DFT results

Task: estimate the DFT-r2SCAN result for trigonal KNaZrF6 (P-31c).
Answer: formation energy -3.63 eV per atom

Q: What does DFT-r2SCAN give for triclinic AgZn2Ga4 (P1)?
A: The states at the Fermi level per eV per atom of its element (Ag 4d) is 0.066, the states at the Fermi level per eV per atom of its element (Zn 3d) is 0.010, the states at the Fermi level per eV per atom of its element (Ga 4s) is 0.095 and the states at the Fermi level per eV per atom of its element (Ga 4p) is 0.31.

Q: What does DFT-r2SCAN give for TaRhPtZn (I-4m2)?
A: The states at Fermi level with spin-orbit coupling is 0.19 per eV per atom and the cohesive energy with spin-orbit coupling is 5.52 eV/atom.

Q: What does DFT-r2SCAN give for orthorhombic LaCu2GeN (Cmcm)?
A: The nearest neighbours (Cu–N) is 1.99 Å, the nearest neighbours (Cu–Ge) is 2.45 Å and the nearest neighbours (La–N) is 2.61 Å.

Task: estimate the DFT-r2SCAN result for monoclinic ordered Hf2.5Zr0.5C2 (C2/m).
Answer: bulk modulus 178 GPa

Task: estimate the r2SCAN+rVV10 result for orthorhombic TlMgIn2Br5 (Cmc2_1).
Answer: mean Bader basin volume (Tl) 33.7 Å³, mean Bader basin volume (Mg) 6.0 Å³, mean Bader basin volume (In) 30.4 Å³ and mean Bader basin volume (Br) 37.5 Å³

Task: estimate the DFT-r2SCAN result for tetragonal Mn2Rh9Pd (P4/mmm).
Answer: largest spin moment within a sphere 3.68 μB

Q: What does DFT-r2SCAN give for tetragonal Mo5CrSi2 (P-4m2)?
A: The site moments (Cr) is 1.26 μB.

Q: What does DFT-r2SCAN give for TlSn2(PO4)3 (R-3c)?
A: The shear modulus is 53.7 GPa, the Young's modulus is 142 GPa, the Poisson ratio is 0.32, the density is 4.80 g/cm³, the hydrostatic bulk modulus is 129 GPa and the universal anisotropy index is 0.50.

Task: estimate the r2SCAN+rVV10 shifted to the HSE06 gap result for monoclinic LaBr2Cl (P2_1/m).
Answer: refractive index at 589 nm (at 30° from a) 2.00, refractive index at 589 nm (at 56° from c) 2.03 and refractive index at 589 nm (along b) 2.06

Q: What does DFT-r2SCAN give for LaMg6Ag (R-3m)?
A: The nearest neighbours (Mg–Ag) is 2.76 Å, the nearest neighbours (Mg–Mg) is 2.90 Å and the nearest neighbours (La–Mg) is 3.37 Å.

Q: What does DFT-r2SCAN give for cubic TmP (thulium phosphide) (Fm-3m)?
A: The interband ε2 (3 eV) is 8.8 and the interband ε2 (5 eV) is 9.0.